DFT results

Within r²SCAN+rVV10, La₅SbSe₄ [#139] is found to have a ΔHf of -2.11 eV/atom.
Within PBE, Sc2Be15Al2 [R-3m] is found to have a ΔHf of -0.14 eV/atom.
Within r2SCAN, ZrAl₂Si [#139] is found to have a ΔHf of -0.47 eV/atom.
Within r2SCAN, Rb₃SiF₇ [#127] is found to have a ΔHf of -3.33 eV/atom.
La3HfSb5 [P-31m] was studied in r²SCAN+rVV10, where its ΔHf equals -0.91 eV/atom.
Within r²SCAN+U, Fe3TiO6 [P1] is found to have a ΔHf of -2.10 eV/atom.
Within r²SCAN+rVV10, Y3BiO4Br4 [P4mm] is found to have a ΔHf of -2.77 eV/atom.
TiClF₃ [#176] was studied in r²SCAN+rVV10, where its ΔHf equals -3.23 eV/atom.